[r2SCAN with a full core hole] amorphous indium gallium oxide with an atomic In:Ga ratio of 1:2, O atom (neighbours Ga at 1.83 Å (which has 4 O), In at 2.07 Å (4 O), In at 2.13 Å (6 O)), melt-quench model no. 1, without defects, 1 eV smearing, energy calibration from the experimental ZnO peak position (remark: not checked against measurements; a learned potential made the glass): X-ray absorption cross-section σ at O K-edge peak 1 of 2 = 1.37 Mb, oxygen K-edge photoabsorption cross section at peak 2 of 2 = 0.80 Mb
[LAK ΔSCF on r2SCAN geometries] amorphous indium zinc oxide with an atomic In:Zn ratio of 2:1, Zn atom (neighbours O at 1.93, 1.99 and 2.04 Å; H at 1.62 Å; nearest metal Zn at 2.81 Å; 1.62 Å from the defect) at an O vacancy holding one H (charge +1; as H on metal; the missing O was bonded to 2 In and 2 Zn; nearest metals Zn at 1.8 Å, Zn at 2.0 Å, In at 2.1 Å, In at 3.0 Å and In at 3.7 Å) (remark: not checked against measurements; a learned potential made the glass; includes a lasting rearrangement of the glass; without the cell's charged background, about 0.2 eV higher per unit of positive charge): Zn 2p core-level shift (CLS) from the mean Zn binding energy in the pristine film = 0.44 eV
[rev-vdW-DF2] AlH2(dmap) adsorbed on Al/Cu-terminated η2-CuAl(001) (axes b < c < a), dmap: 1-dimethylamino-2-propoxide (remark: this method missed its lab check): chemisorption or physisorption energy (negative if bound) = -2.67 eV, formation energy relative to Al(s), CH₄(g), H₂O(g), NH₃(g) and H₂(g) = 1.06 eV
[optB88-vdW//rev-vdW-DF2] surface reaction HCOOH_ads → COOH_ads + H_ads on Ru(101̄5) with 5.9 × 10¹⁴ cm⁻² of preadsorbed C₂H₅, surface cell area 1.35 nm² (remark: the same calculation in rev-vdW-DF2 missed its lab check on clean surfaces' barriers; the layer rearranges into a higher form than its reference, and a lower one may exist; the layer has a lower arrangement that the search missed; the search may have missed a lower arrangement of the layer): forward activation barrier from the adsorbed reactant = 0.79 eV
[r2SCAN molecular dynamics] non-crystalline Al₂O₃ with F, in reconstructed form, one impact of a neutral 50 eV Ar atom, normal incidence, aimed at a point 0.1 Å from the middle of the widest gap between the top atoms, trajectory passing 0.39 Å from Al 1.4 Å below the top and 1.55 Å from O 0.9 Å below the top, slab at 0 K, at peak force on the projectile (remark: one trajectory, not a mean; a learned potential made the glass): instantaneous force on the projectile = 85.7 eV/Å, rNN(projectile–Al) = 1.35 Å, projectile kinetic energy = 13.95 eV
[HSE06 on r2SCAN+rVV10 geometries] wurtzite GaN co-doped with Zn (8.33% of cation sites) and Si (8.33% of cation sites), (0001) film, +2% biaxial strain, Ga₄₀Zn₄Si₄N₄₈ SQS cell, homogeneous polarization switching via the h-BN-like structure (remark: not checked against measurements): polarisation switching barrier = 468.8 meV per formula unit
[B3LYP-D4/C-PCM with no outer waters] [La(C₂HO₄)(H₂O)₇]²⁺(aq), capped square antiprismatic, singlet, ligand bound by 2 carboxyl O, protonated at carboxyl O; ligand, in any protonation state: oxalate: shortest La–ligand bond distance among the carboxyl O donors = 2.571 Å, d_max(La–O_carboxyl) = 2.729 Å, r_min(La–O_water) = 2.644 Å, La–H2O bond length (max) = 2.665 Å
[rev-vdW-DF2//r2SCAN+rVV10] hydroxylated wurtzite ZnO(0001), with 5.6 bridging OH per nm², reaction O-Sn(iPr)(NMe2)2* + H2O → O-Sn(iPr)(NMe2)(OH)* + HNMe2 (co-reactant's ligand exchange; following O-H* + Sn(iPr)(NMe2)3 → O-Sn(iPr)(NMe2)2* + HNMe2; the grafted Sn is bonded to one O and one OH of the surface), 1.08 nm² cell (remark: r2SCAN+rVV10 missed its lab check on barriers; a higher saddle may lie on the way; a lower path may exist; the barrier may be largely the molecule's release from another site; the polar slab has an unscreened field): energy barrier measured from the adsorbed state = 1.01 eV, transition-state energy relative to the separated reactants = -0.04 eV, reverse barrier from the adsorbed products = 0.90 eV
[r2SCAN on HSE06 geometries] monoclinic hafnium(IV) oxide (space group P2₁/c), substitutional silicon on the hafnium site paired with substitutional tin on the hafnium site, charge +1, spin 1/2, about C1 symmetry, nucleus: O with 1 Si at 1.67 Å and 2 Hf at 2.21 to 2.76 Å, 2.14 Å from the atom with the most spin: ¹⁷O quadrupole coupling constant = 5.60 MHz, N↑ − N↓ in the atom's Voronoi cell = 0.336 electrons
[r2SCAN on HSE06 geometries] bixbyite yttrium sesquioxide, substitutional germanium on the yttrium site paired with substitutional nitrogen on the oxygen site, charge +1, spin 1/2, on the Y site with 6 O at a mean 2.28 Å, about C1 symmetry, nucleus: O with 3 Y at 2.18 to 2.22 Å, 2.75 Å from the atom with the most spin: ¹⁷O quadrupole coupling constant = -1.27 MHz, N↑ − N↓ in the atom's Voronoi cell = 0.084 electrons
[B2GP-PLYP-D3(BJ)//ωB97X-D3(BJ)] gas-phase dissociative ionization e⁻ + NbCl5(NMe3) → NbCl5 + NMe3⁺ + 2 e⁻ (remark: not checked against measurements): 0 K thermochemical threshold energy = 8.77 eV
[harmonic transition-state theory on optB88-vdW//rev-vdW-DF2] the reaction Al(CH3CH(CH2)CH3)F* → AlF* + CH3CH(CH2)CH3* on Al-terminated NiAl(100) (remark: the same calculation in rev-vdW-DF2 missed its lab check on barriers; the saddle has no imaginary mode on a rigid slab; the barrier may be too low, as DFT didn't follow the whole path): log10(kf/s⁻¹) at 200 °C = 8.3, log10(kf/s⁻¹) at 300 °C = 9.0, log10(kf/s⁻¹) at 400 °C = 9.5, log10 kb (s⁻¹ per site, unit coverages) at 300 °C = 5.2
[RPBE//r2SCAN+rVV10] NH₂/NH-terminated β-Si₃N₄(0001) (6.0 NH₂/nm², 6.0 NH/nm²), etch step (*N)SiF3 + PF3(g) → *N(PF2) + SiF4(g) (PF3 breaking the last Si-N back bond; once the site has reacted with 2 HF), 1.50 nm² surface cell (remark: not checked against measurements; a better way to the gas may need less): E_des of the gaseous product = -0.43 eV
[HSE06 on r2SCAN geometries] amorphous gallium zinc oxide with an atomic Ga:Zn ratio of 5:1, O atom (bonded to 2 Ga and 1 Zn at 1.83 to 1.94 Å), quenched sample no. 3, free of defects (remark: such values missed their lab check; a learned potential made the glass): ¹⁷O quadrupole coupling C_Q (eQV_zz/h) = 5.81 MHz
[r2SCAN ΔSCF] amorphous In-Ga-Zn oxide (In:Ga:Zn = 2:1:3), In atom (neighbours O at 2.14, 2.17, 2.20, 2.23, 2.23 and 2.26 Å; nearest metal Zn at 2.98 Å), defect-free, quenched sample 3 (remark: not checked against measurements; a learned potential made the glass): In 3d core-level shift (CLS) from the mean In binding energy in the pristine film = -0.06 eV
[DFT-HSE06] alpha-germanium, substitutional phosphorus dopant paired with a single vacancy, at the measured lattice, charge -2, spin 1/2, about Cs symmetry, nucleus: Ge with 4 Ge at 2.45 to 2.49 Å, 4.33 Å from the atom with the most spin, mean of 2 alike (remark: probably depends on the cell's size; sensitive to the k-mesh; the isotropic part lacks core polarization): a_iso(⁷³Ge) = -9.90 MHz, ⁷³Ge anisotropic hf coupling A_aniso (A∥ = A_iso + 2A_aniso) = -2.19 MHz
[r2SCAN+rVV10//rev-vdW-DF2] Ir(hfac)(CO)2 adsorbed on Ir(211) precovered with 7.7 O per nm², 1.82 nm² cell, hfac: hexafluoroacetylacetonate (remark: the same calculation in rev-vdW-DF2 missed its lab check on clean surfaces; an adsorbed state may be short-lived; it binds differently on the clean surface): adsorption energy difference from the bare surface (positive if weaker) = 3.00 eV
[DFT-r2SCAN] pentatitanium trisilicide (Ti₅Si₃) (space group P6₃/mcm), vacancy-mediated cadmium diffusion, replacing titanium, with a titanium-site vacancy as its partner (remark: not checked against measurements): Eb(solute–vacancy), with Eb > 0 for attraction = 0.26 eV
[r2SCAN+rVV10] intermediate structure of antiparallel bilayer CdCl₂ halfway between its AbC-AcB and AbC-BaC states, sites labeled bottom to top, uppercase for anions and lowercase for cations (remark: not checked against measurements): relative stacking energy (AbC AcB set to zero) = 13.75 meV per unit cell, interlayer separation measured between the facing planes of atoms = 3.103 Å
[DFT-r2SCAN] amorphous 3:2:1 indium-gallium-zinc oxide, O atom (bonded to 2 In and 1 Ga; 3.09 Å from the defect) at an O vacancy holding one H (charge -1; as H on metal; the missing O was bonded to 2 In and 2 Ga; nearest metals Ga at 1.7 Å, Ga at 1.9 Å, In at 2.9 Å, In at 3.4 Å and In at 3.4 Å) (remark: such values missed their lab check; a learned potential made the glass; it may ionize in a larger cell; metals trap two of the electrons, and in HSE06 such forms are almost never as stable as charge +1; includes a lasting rearrangement of the glass): ¹⁷O quadrupole coupling C_Q (eQV_zz/h) = 4.70 MHz, EFG tensor asymmetry = 0.49
[r2SCAN on HSE06 geometries] α-quartz SiO2 (space group P3221), Hf on Si's site next to Sn on Si's site, charge +1, spin 1/2, about C1 symmetry, nucleus: O with 1 Sn at 2.01 Å and 1 Hf at 2.28 Å, with the most spin (remark: in a test radical the isotropic part was over 25% off the all-electron value): ¹⁷O A_iso = -96.0 MHz, ¹⁷O dipolar hyperfine coupling T (A∥ = a_iso + 2T) = -128 MHz
[ωB97X-D3(BJ)] transition state of the gas-phase abstraction Ru(cod)(CO)3 + Cl → Ru(cyclo[CH2CH2CHCHCH2CHCHCH])(CO)3 + HCl, doublet path; cod: 1,5-cyclooctadiene: r(C–H) for the bond being broken = 1.38 Å, bond order (Mayer) of the C–H bond undergoing cleavage = 0.42, r(Cl–H) for the bond being formed = 1.56 Å, Mayer bond order of the incipient Cl···H bond = 0.51
[DFT-r2SCAN] amorphous gallium zinc oxide with an atomic Ga:Zn ratio of 2:1, O atom (neighbours Ga at 1.87 Å (which has 4 O), Ga at 1.94 Å (4 O), Zn at 2.06 Å (3 O), Zn at 2.07 Å (5 O); 3.0 Å from the defect) at an O vacancy (charge 0; the missing O was bonded to 2 Ga and 1 Zn; nearest metals Zn at 1.3 Å, Ga at 1.6 Å, Ga at 2.8 Å, Ga at 3.2 Å and Ga at 3.5 Å) (remark: not checked against measurements; a learned potential made the glass; includes a lasting rearrangement of the glass; with the core hole its sign may differ): initial-state chemical shift of the O 1s binding energy from its mean in the defect-free film = 0.33 eV, initial-state O 1s core-level shift (CLS) from the same atom's binding energy in the pristine structure = 0.92 eV
[harmonic transition-state theory on optB88-vdW//rev-vdW-DF2] surface step SiI₃OCH(CH₂N(CH₃)₂)(CH₃)* → dmap* + SiI₃* on the Ni/Si-terminated NiSi(010) surface (axes b < a < c), dmap: 1-dimethylamino-2-propoxide (remark: the same calculation in rev-vdW-DF2 missed its lab check on barriers; the surface itself rearranges; the path may rise further; it probably has a faster way to split; only an estimate, as no saddle converged): log10(kf/s⁻¹) at 200 °C = 11.3, log10(kf/s⁻¹) at 300 °C = 11.6, log10(kf/s⁻¹) at 400 °C = 11.8